Computed values

the Sc₄RhPd₃(110) surface (space group P4/mmm, No. 123) (9.1 Å thick layer) was studied in DFT (r2SCAN), where its mean distance to the nearest neighbour equals 2.730 Å, its distance between the film's outermost nuclei equals 6.997 Å and its shortest distance between two atoms equals 2.598 Å. Within PBEsol+D3(BJ), Mg₂Cd₃S₂Se₃ (space group Cm, No. 8) is found to have a mean electron effective mass of 0.14 electron masses. Ca₃Sn (space group P6₃/mmc, No. 194) was studied in DFT (PBEsol), where its volume equals 30.1 Å³ per atom. A film, in (101̄0) orientation, of ScCoGe (around 11 Å in thickness, indices relative to the ordered structure's axes, outermost Sc exchanged for Hf) was studied in DFT (PBEsol), where its density of states within about 0.2 eV of the Fermi level equals 0.779 states/eV per atom and its spin polarisation near the Fermi level equals -2.29 %. The (110) surface of HfPt2Au (space group P4/mmm) (9.7 Å film) was studied in DFT (PBEsol), where its surface energy equals 1.49 J/m². Li₈TeSe₃O₁₆ (space group P2, No. 3) was studied in mBJ, where its computed widest gap near the Fermi level equals 4.246 eV and its computed gap between filled and empty levels equals 4.246 eV. Within vdW-DF3-opt1, the In₆Ga₂Bi(110) surface (space group C2/m, No. 12) (8.5 Å thick layer) (remark: doubtful: it includes the strain energy of another functional's geometry) is found to have a surface energy of 0.48 J/m². Within PET-OMAD-S (machine-learned potential), a carbon substitutional on boron (CB) in Ti₂TaB₆ (space group P6/mmm, No. 191) (1/18 substitution) is found to have a substitution energy of 1.67 eV.